DFT results

r²SCAN predicts that Hf3NiRu2GaAl2 [Amm2] has an unscreened free-electron (Drude) plasma energy of 3.27 eV, an unscreened plasma energy (minimum over polarisation directions) of 2.37 eV, a lowest-energy plasmon of 17.21 eV, a solar-weighted absorptance of an optically thick sample of 44 %, a light transmittance τv of a 10 nm layer of 22 % and a spectral extent of optical hyperbolicity of 0.00 eV.
r²SCAN gives La2Ni16Ga [R3m] a resistivity × MFP, worst axis of 20.5 ×10⁻¹⁶ Ω m² and a current spin polarization of 61 %.
r²SCAN gives tetragonal Sc3CuZn2 [P4/mmm] a plasma frequency of 4.51 eV, an RMS Fermi velocity of 4.55 ×10⁵ m/s, a ρ0 × λ of 11.4 ×10⁻¹⁶ Ω m², a lowest plasma frequency ωp of 4.15 eV, a maximum plasma frequency of 4.67 eV and a resistivity–mean free path product along the best axis of 10.7 ×10⁻¹⁶ Ω m².
r²SCAN gives GdBi2O4F [P4/mmm] an average on-site plus induced spin moment μs per Gd of 7 μB.